## rutile-type TiO2, monodomain P42/mnm phase under (001) epitaxial strain of +1%, referred to ideal rutile axes a ≤ b, fixed-strain response at 0 K
LDA results
remark: the same calculation in r2SCAN+rVV10 missed its lab check; undoped rutile TiO2 comes out much too soft
lowest principal static permittivity: 289
middle principal static permittivity: 289
highest principal static permittivity: 520

## TiO2:Sc,Sb (rutile, 4 Sc_Ti + 4 Sb_Ti in 8 f.u.), lowest arrangement found, stress-free, space group Cmmm, the ideal rutile cell's axes a ≤ b, single domain at 0 K and fixed strain
r2SCAN+rVV10 with PBEsol's Born charges and ε∞ results
remark: this method missed its lab check; undoped rutile TiO2 comes out much too soft
lowest principal static permittivity: 12.9
middle principal static permittivity: 14.1
highest principal static permittivity: 14.6

## TiO2:Ga,P (rutile, 1 Ga_Ti + 1 P_Ti in 8 f.u.), most stable of the configurations considered, sp. gr. P1, a ≤ b (ideal rutile axes), single domain at 0 K, cell fixed at its stress-free shape and volume
PBEsol results
remark: the same calculation in r2SCAN+rVV10 missed its lab check; functionals give different space groups; the cell is polar, so this may be a frozen ferroelectric's response; undoped rutile TiO2 comes out much too soft
lowest principal static permittivity: 78.9
middle principal static permittivity: 82.4
highest principal static permittivity: 88.9

## SrTiO3/SrZrO3 superlattice (perovskite structure, (111) orientation), 1/3 cation-plane sequence, zero-stress P21/c monodomain, pseudocubic convention a ≤ b ≤ c, fixed-strain response at 0 K
LDA results
remark: not checked against measurements; omits the quantum motion that keeps real SrTiO3 non-polar
lowest principal static permittivity: 41.7
middle principal static permittivity: 50.6
highest principal static permittivity: 51.0

## perovskite NdGaO3, stress-free, space group Pnma, pseudocubic axes a ≤ b ≤ c, single domain at 0 K and fixed strain
r2SCAN+rVV10 with PBEsol's Born charges and ε∞ results
lowest principal static permittivity: 19.4
middle principal static permittivity: 20.7
highest principal static permittivity: 20.7

## rutile-based superlattice of TiO2 and HfO2 layered parallel to the (001) plane, 7 and 1 cation planes in turn, stress-free, space group Pmna, the ideal rutile cell's axes a ≤ b, single domain at 0 K and fixed strain
PBEsol results
remark: the same calculation in r2SCAN+rVV10 missed its lab check; undoped rutile TiO2 comes out much too soft
lowest principal static permittivity: 155
middle principal static permittivity: 173
highest principal static permittivity: 338

## TiO2 in the rutile structure with Ge occupying 1 of the Ti sites in 16 formula units, stress-free, space group Fmmm, the ideal rutile cell's axes a ≤ b, single domain at 0 K and fixed strain
LDA results
remark: the same calculation in r2SCAN+rVV10 missed its lab check; functionals disagree over twofold along one direction; undoped rutile TiO2 comes out much too soft
lowest principal static permittivity: 143
middle principal static permittivity: 149
highest principal static permittivity: 236

## anatase TiO2 with 1 Er for Ti and 1 Ta for Ti in 8 formula units, lowest arrangement found, stress-free, space group P1, the ideal anatase cell's axes a ≤ b, single domain at 0 K and fixed strain
LDA results
remark: the same calculation in r2SCAN+rVV10 missed its lab check; a very soft mode makes the permittivity uncertain along one axis; the cell is polar, so this may be a frozen ferroelectric's response
lowest principal static permittivity: 21.9
middle principal static permittivity: 51.0
highest principal static permittivity: 138

## rs-MgO (16-f.u. supercell, 4 Mg replaced with Be), one quasi-random cell, (001) film at +1% biaxial strain, space group P1, pseudocubic axes a ≤ b, single domain at 0 K and fixed strain
LDA results
remark: the same calculation in r2SCAN+rVV10 missed its lab check; r2SCAN+rVV10 misses the rise in permittivity seen in real (Be,Mg)O films
lowest principal static permittivity: 8.75
middle principal static permittivity: 9.43
highest principal static permittivity: 11.6

## perovskite CaTiO3 with 2 Y for Ca and 2 Al for Ti in 8 formula units, one quasi-random cell, stress-free, space group P1, pseudocubic axes a ≤ b ≤ c, single domain at 0 K and fixed strain
r2SCAN+rVV10 with PBEsol's Born charges and ε∞ results
remark: this method missed its lab check; the perovskite cell's tilts and polarity may come from its cation order; the cell is polar, so this may be a frozen ferroelectric's response; r2SCAN+rVV10 overestimates undoped CaTiO3's permittivity
lowest principal static permittivity: 59.9
middle principal static permittivity: 63.6
highest principal static permittivity: 74.9

## perovskite LaAlO3, (110) film at 0% biaxial strain, space group R-3c, pseudocubic axes a ≤ b, single domain at 0 K and fixed strain
r2SCAN+rVV10 with PBEsol's Born charges and ε∞ results
remark: not checked against measurements; its symmetry isn't settled
lowest principal static permittivity: 25.3
middle principal static permittivity: 25.4
highest principal static permittivity: 27.9

## SrHfO3 (perovskite), (001) film, biaxial ε∥ = +1%, SG Pnma, pc axes a ≤ b, monodomain, 0 K, const. strain
r2SCAN+rVV10 with PBEsol's Born charges and ε∞ results
remark: not checked against measurements
lowest principal static permittivity: 26.7
middle principal static permittivity: 27.4
highest principal static permittivity: 34.6